Crystal	System	Method	Remark	E$_{seg}$ (best site, relative to the matching site in bulk Al$_{3}$Sc, negative if bound) [eV]
L12 Al$_{3}$Sc Σ5 (210)[001] symmetric tilt boundary with Al replacing Sc	GB solute coverage = 0.89 atoms nm⁻²	DFT (PBEsol)	not checked against measurements	-0.37